{"formula": "TiIn", "sg": "Pmma, orthorhombic", "xc": "r²SCAN", "V/N [A^3/atom]": 19.1}